Calculated properties

Task: estimate the DFT (PBEsol) result for RhCo6 [C2/m].
Answer: average volume per atom 11.0 A^3/atom

Task: estimate the DFT (r2SCAN) result for TiCoNi [I4mm] (at 7.5 GPa).
Answer: average volume per atom 11.9 A^3/atom

Task: estimate the DFT (PBEsol) result for Ta₄ReWTiMn [Pmm2].
Answer: average volume per atom 15.8 A^3/atom

Task: estimate the DFT (PBEsol) result for Pt₂P [P4/mmm].
Answer: average volume per atom 15.7 A^3/atom

Q: What does SevenNet-l3i5 (machine-learned potential) give for MnFeCd [Pnma]?
A: The average volume per atom is 15.6 A^3/atom.

Q: What does DFT (PBEsol) give for ordered Sn₀.₂Ge₀.₈Se [Immm]?
A: The average volume per atom is 22.5 A^3/atom.

Task: estimate the OFR2 result for AuPd₃ [Cmmm] (at 1.5 GPa).
Answer: average volume per atom 15.1 A^3/atom

Task: estimate the MACE-MPA-0 (machine-learned potential) result for WAg [Pm3̄m] (at 6 GPa).
Answer: average volume per atom 16.2 A^3/atom

Task: estimate the hybrid DFT (HSE06) result for LiZrRhGe [F-43m].
Answer: average volume per atom 14.9 A^3/atom

Q: What does EAM (force field) give for CoNiCu₃ [Fmm2] (ordered, space group I4mm)?
A: The average volume per atom is 11.5 A^3/atom.

Q: What does PET-OMat-S (machine-learned potential) give for LuV₄Cu₃O₁₂ [Im3̄]?
A: The average volume per atom is 10.1 A^3/atom.

Task: estimate the hybrid DFT (HSE06) result for CaOF [C2/m] (biaxial ε∥ = +3.6%, (001) plane).
Answer: average volume per atom 13.7 A^3/atom

Q: What does PET-OMat-S (machine-learned potential) give for CaOsCoC2 [I-4m2]?
A: The average volume per atom is 13.3 A^3/atom.

Task: estimate the DFT (PBEsol) result for Fe₂PtPd₄Ni₅ [Pm] (biaxial ε∥ = +1.5%, (001) plane).
Answer: average volume per atom 12.7 A^3/atom

Q: What does DFT (r2SCAN) give for Y₄BSeS₂ [Imma] (ordered Imma structure with 62% unlike-atom pairs)?
A: The average volume per atom is 21.4 A^3/atom.

Q: What does hybrid DFT (HSE06) give for Ca₂CdSeO₆ [Fm3̄m]?
A: The average volume per atom is 12.2 A^3/atom.

Task: estimate the DFT (PBEsol) result for Hg3ZnS2Se2 [Cmm2] (-3% uniaxial strain along [100]).
Answer: average volume per atom 25.2 A^3/atom

Task: estimate the DFT (r2SCAN) result for Fe₆GaCd [P4/mmm].
Answer: average volume per atom 12.9 A^3/atom

Task: estimate the r2SCAN50 result for BaSrBiSbO6 [F-43m].
Answer: average volume per atom 15.0 A^3/atom

Q: What does HSE06+D3 give for C₈H₂₆Al₂N₄ [P1̄]?
A: The average volume per atom is 8.3 A^3/atom.

Q: What does DFT (r2SCAN) give for Ni₂GeS₄ [Fd3̄m] (biaxial ε∥ = -3%, (001) plane)?
A: The average volume per atom is 16.6 A^3/atom.

Q: What does DFT (r2SCAN) give for La4In2O [I4/mmm]?
A: The average volume per atom is 30.3 A^3/atom.

Q: What does DFT (r2SCAN) give for BaScCuSe₃ [Cmcm] (uniaxially strained by +3% along [100])?
A: The average volume per atom is 24.5 A^3/atom.

Q: What does DFT (PBEsol) give for TiTaNbCo [F4̄3m]?
A: The average volume per atom is 15.0 A^3/atom.